DFT results

When CH3C(O)2CHC(CH2)O on Ru(10-15) is calculated with rev-vdW-DF2, the smallest bond length between C of the adsorbate and Ru of the surface is 2.17 Å, the smallest bond length between O of the adsorbate and Ru of the surface is 2.02 Å, the maximum C-C bond length within the adsorbate is 1.53 Å and the length of the longest C-O bond within the adsorbed species is 1.43 Å.